First-principles data

formula & symmetry & method & result \\
\hline
HgBeS2 & I-42d & HSE06 & calculated band gap 2.53 eV \\
Fe1 O4 Zr1 & No. 7 & r²SCAN+U & largest atomic moment 3.27 μB; magnetisation 0.00 T; lead of parallel spins over the best other order -11.7 meV per magnetic atom \\